Computed values

formula	space group	functional	real dielectric function ε_1(633 nm)	imaginary dielectric function ε_2(633 nm)
HfZrPd4Zn2	P4/mmm	DFT-r2SCAN	-0.32	6.5